Formula, Symmetry, System, Theory, Remark, Result
Ag3PTe4, Pmn21, "(100) surface, 17.3 Å film", LDA, -, valence band maximum below the vacuum level 4.80 eV
monoclinic Hf2TeSe7, "Pm, monoclinic", -, r2SCAN, -, formation energy from the elements -0.82 eV atom⁻¹
trigonal Al5BN3As3, "P3m1, trigonal", "As-site Se (site 3 of 3), substituted fraction x = 1/12", HSE06, -, energy of substitution -0.30 eV
ScTi3As2, I4mm, "neutral As-on-Ti antisite (5-fold site), 30-atom cell, from the pure elements", SCAN, doubtful: it includes the strain energy of another functional's geometry, energy of formation 2.36 eV
(110) tetragonal Zr3Fe surface, "P4/mmm, tetragonal", t_film = 6.8 Å, HSE06, doubtful: it includes the strain energy of another functional's geometry, surface energy σ 1.55 J m⁻²
orthorhombic La3YSb4, "Cmmm, orthorhombic", "Y-site Lu, substituted fraction x = 1/4", HISS, -, density of states within about 0.4 eV of the Fermi energy 0.071 states/eV per atom
monoclinic Y5TiN6, "C2/m, monoclinic", "N-site S (site 1 of 2), substituted fraction x = 1/18", r2SCAN, -, density of states within about 0.4 eV of the Fermi energy 0.209 states/eV per atom
(100) tetragonal TlGaSe2 surface, "I4/mcm, tetragonal", t_film = 4.0 Å, HSE06, -, electron affinity (EA) 4.62 eV
tetragonal Ta4AlSi, "P4/mcc, tetragonal", "neutral missing Si atom, supercell of 24 atoms", HSE03, -, density of states within about 0.4 eV of the Fermi energy 0.508 states/eV per atom
hexagonal CrN2, "P6_3/mmc, hexagonal", "neutral missing N atom, supercell of 54 atoms", PBEsol+DMFT, -, largest screened d-shell local moment in the paramagnetic phase 0.327 μB; maximum equal-time d-shell moment 1.892 μB
MgCu4Bi, F-43m, "As substituting for Bi, 1 in 4", r2SCAN, -, unit-cell edge length a 7.104 angstrom; average distance from the impurity site to the 16 nearest atoms 2.922 angstrom; volumetric strain based on volume per atom -2.314 %
BeGaSiN3, Cc, -, PBEsol, -, reciprocal of the direction-averaged inverse hole effective mass 0.791 m0; Hill shear modulus 144.6 GPa; Young's modulus (Voigt–Reuss–Hill average) 353.6 GPa; frequency of the highest optical mode at Γ in the computed cell 856.0 cm⁻¹; νH 0.223; longitudinal sound velocity vl (polycrystalline) 9.560 km/s